Calculated properties

| Formula | Symmetry | System | Functional | Remark | Highest-frequency Γ mode without LO–TO splitting [cm⁻¹] |
|---|---|---|---|---|---|
| MgCdTe2 | R3m | - | DFT-PBEsol | without LO-TO splitting | 249 |
| TiN | - | - | MEAM (force field) | without LO-TO splitting | 545 |
| Ba3In2O3Se3 | Imm2 | - | MACE-MPA-0 (machine-learned potential) | without LO-TO splitting | 573 |
| TaNbN2 | P3m1 | - | PET-OMat-S (machine-learned potential) | without LO-TO splitting | 662 |
| CrMn2S3 | C2/m | - | MACE-MPA-0 (machine-learned potential) | without LO-TO splitting | 248 |
| MgCdZn2O4 | Amm2 | - | vdW-DF-cx | without LO-TO splitting | 580 |
| InGaSb2 | P3m1 | -3% (10-10) biaxial strain | PET-MAD-S 1.6 (machine-learned potential) | without LO-TO splitting | 219 |
| BaCu2S3 | Cmcm | - | PET-OMat-S (machine-learned potential) | without LO-TO splitting | 307 |
| PtZn3Se3Te | P4/mmm | - | PET-OMat-S (machine-learned potential) | without LO-TO splitting | 168 |
| Pb2HfZrO6 | P4/mmm | at p = 5 GPa | SevenNet-0 (machine-learned potential) | without LO-TO splitting | 774 |
| SnSiC2 | P3m1 | - | SevenNet-l3i5 (machine-learned potential) | without LO-TO splitting | 858 |
| TiSi2-type RuAl2 | - | +2% strain along the [100] axis, no transverse cell relaxation | DFT-PBEsol | without LO-TO splitting | 455 |